Within r²SCAN, BIr₂RhSc (space group P4/mmm) is found to have an electrons per atom (filled shells, B 2p) of 2.6 and a band centre from the Fermi level (filled shells, B 2p) of -5.51 eV.

Within r²SCAN, CoNi₃ (space group P4/nmm) is found to have a nearest neighbours (Ni–Ni) of 2.45 Å and a nearest neighbours (Co–Co) of 2.46 Å.

Ba₂KO₆Re (space group P2₁/c) was studied in r²SCAN, where its electron density of states mass equals 1.8 m_e, its effective density of conduction states at 300 K equals 6e+19 per cm³, its distance to the next conduction band equals 0.00 eV, its hole mass equals 7.4 m_e, its hole density of states mass equals 12 m_e and its effective density of valence states at 300 K equals 1.1e+21 per cm³.

Within r²SCAN, Pt₈Te (space group I4/mmm) is found to have a colour CIELAB (L*) of 87, a colour CIELAB (a*) of 1, a colour CIELAB (b*) of 3 and a colour CIELAB (C*) of 3.

Within r2SCAN shifted to the HSE06 gap, erlichmanite (osmium(IV) sulfide) is found to have a refractive index at long wavelengths of 3.59, an electronic permittivity of 12.9, a refractive index at 589 nm of 3.96, an onset of direct absorption at 1 per μm of 1.61 eV, a calculated onset above band gap of 0.84 eV and an onset of direct absorption at 10 per μm of 2.83 eV.

Within r²SCAN, AcAg₂Zn₃ (space group P6/mmm) is found to have an interband ε2 (0.5 eV) of 67, an interband ε2 (0.75 eV) of 56, an interband ε2 (1 eV) of 34, an interband ε2 (1.25 eV) of 30, an interband ε2 (1.5 eV) of 20 and an interband ε2 (2 eV) of 18.

In₄Se₈Sn (space group R3m) was studied in HSE06, where its calculated least direct gap equals 0.58 eV, its calculated band gap with spin-orbit coupling equals 0.40 eV and its calculated least direct gap with spin-orbit coupling equals 0.45 eV.

Within r²SCAN, B₄FeLu (space group Pbam) is found to have a mean Bader basin volume (Lu) of 11.7 Å³, a mean Bader basin volume (Fe) of 9.5 Å³ and a mean Bader basin volume (B) of 8.4 Å³.

Ba₂Pt₃Si₄Zn (space group P4̄m2) was studied in r²SCAN, where its states at the Fermi level per eV per atom of its element (Ba 5d) equals 0.47, its states at the Fermi level per eV per atom of its element (Pt 5d) equals 0.26, its states at the Fermi level per eV per atom of its element (Zn 3d) equals 0.016 and its states at the Fermi level per eV per atom of its element (Si 3p) equals 0.51.

LuN₂Sc (space group R3̄m) was studied in HSE06, where its calculated least direct gap equals 1.73 eV and its calculated band gap with spin-orbit coupling equals 0.80 eV.

LiTlPdF6 (space group P42nm) was studied in r²SCAN, where its calculated band gap equals 1.86 eV.

Within r²SCAN, Al₃ScY₅ (space group P6̄2m) is found to have a nearest neighbours (Sc–Sc) of 2.96 Å, a nearest neighbours (Y–Al) of 2.99 Å and a nearest neighbours (Y–Y) of 3.14 Å.